First-principles data

monoclinic HfO2 (P21/c), Br on O's site, on the O site with 3 Hf neighbours at a mean 2.08 Å, net spin 1 μB at charge +2 and 0 μB at charge +1 by DD-r²SCAN (remark: it has rearranged away from the named sites; one charge is never the lowest (negative U); the host also self-traps holes; such barriers missed their lab check, and real ones can be far lower) → classical barrier for hole capture at charge state +1 (configuration-coordinate diagram) 0.00 eV, Marcus barrier for hole capture in charge state +1 0.01 eV
sapphire (aluminum(III) oxide), S_O defect, net spin 1 μB at charge +3 and 0 μB at charge +2, in a metastable form at charge +3 by hybrid DFT (HSE06) (remark: one charge is never the lowest (negative U); such barriers missed their lab check, and real ones can be far lower) → classical barrier for hole capture at charge state +2 (configuration-coordinate diagram) 0.17 eV, Marcus barrier for hole capture in charge state +2 0.19 eV